compound & space group & measured & functional & calculated band gap [eV] \\
\hline
Zr3N4 & No. 166 & Zr3N4 (cubic (c-Zr3N4), I-43d): band gap = 1.6 eV & evGW0 & 1.9 \\